TASK predicts that tetragonal Cr$_{3}$Al$_{4}$ [I4/mmm] has an average DOS within approximately ±0.2 eV of the Fermi level of 0.332 states/eV per atom, a spin polarisation of the electronic states near the Fermi level of -12.77 % and a maximum atom-resolved spin moment of 2.561 μ_B.